| formula | symmetry | method | cell volume per atom [A^3/atom] |
|---|---|---|---|
| CsGaTe2 | C2/c, #15 | PET-OMAD-S (machine-learned potential) | 38.9 |